Calculated properties

r²SCAN predicts that Ba<sub>3</sub>Fe<sub>2</sub>PtO<sub>9</sub> (space group #186) has a convex hull distance ΔE<sub>hull</sub> of 2 meV/atom, an E<sub>coh</sub> of 5.20 eV per atom, a ρ<sub>calc</sub> of 7.27 g/cm^3 and a heat of formation with spin-orbit effects included of -2.092 eV per atom. HSE gives Cl on S's site in zinc-blende ZnS (space group F-43m) (remark: shallow levels aren't counted) a most favorable charge state for all E<sub>F</sub> from VBM to CBM of 1 e.